Calculated properties

GaMe3 adsorbed on θ-TaN(0001), with a full layer of NH in the places of the next N, molecular adsorption, coverage 1.12 nm⁻²; r2SCAN+rVV10 (remark: an idealized termination); closest nonbonded contact between adsorbate Ga and surface H 2.68 Å